- silver iron arsenide (AgFeAs) (No. 129), (0 0 1) surface plane, 6.0 Å thick film: r2SCAN (remark: doubtful) work function 3.51 eV
- indium aluminum antimonide (In2AlSb3) (No. 119), (1 0 0) surface plane, 4.5 Å thick film: PBEsol+D3(BJ) theoretical smallest direct gap 1.172 eV
- cesium iridium chloride (Cs2IrCl6) (No. 225), (1 1 1) surface plane, 11.7 Å thick film: PBEsol surface energy 0.08 J/m²
- GaSe, sheet: PBEsol electron affinity 3.80 eV
- B2 TiZn(1 1 0) surface (No. 221), 6.6 Å thick film: PBE work function 4.35 eV
- titanium oxide (TiO2) (No. 154), (10-11) surface plane, 3.9 Å thick film: PBE ionization potential 7.44 eV [experiment: TiO2 (anatase, I41/amd): ionisation energy = 7.3 eV (valence band maximum relative to vacuum)]
- tungsten molybdenum selenide (WMoSe4) (No. 59), bismuth substitutional on selenium (BiSe) (next to 2 Mo and 1 W), x_Bi = 6.25%: r²SCAN+D3(BJ) net spin moment of the cell 1 μB, largest spin moment on one atom 0.133 μB
- Sb2SeTe2 (Pm), sheet, 1 layer: HSE06@PBE (remark: doubtful) electron affinity 4.20 eV